Simulation summary

1. H2 P2 Zn1 (C2, monoclinic): r²SCAN enthalpy of formation -0.15 eV per atom
2. Ga1 I1 Te1 (Pmn2<sub>1</sub>, orthorhombic): rev-vdW-DF2 enthalpy of formation -0.39 eV per atom
3. CaCu5-type SrCu<sub>5</sub> (P6/mmm, hexagonal): r²SCAN enthalpy of formation -0.05 eV per atom
4. O4 Sr1 Y2 (Fd-3m, cubic): r²SCAN enthalpy of formation -3.60 eV per atom
5. calcite-type GaBO3 (R-3c): r²SCAN enthalpy of formation -2.34 eV per atom
6. Ba1 Ca1 Cu3 (R-3m, rhombohedral): r²SCAN enthalpy of formation -0.04 eV per atom
7. Al8 Cu4 Ni3 (Pm-3m, cubic): GGA-PBE enthalpy of formation -0.37 eV per atom
8. Cd1 Ga2 S4 (P-42m, tetragonal): HSE06+D3 enthalpy of formation -0.81 eV per atom
9. BaEuO2 (P4/nmm): r²SCAN enthalpy of formation -2.85 eV per atom
10. Al1 Re1 Si1 (Cmcm, orthorhombic): r²SCAN enthalpy of formation -0.47 eV per atom
11. Br1 In1 S1 (P2<sub>1</sub>/m, monoclinic): r2SCAN+rVV10 enthalpy of formation -0.85 eV per atom
12. Ac1 Te1 (Fm-3m, cubic): r2SCAN+rVV10 enthalpy of formation -1.77 eV per atom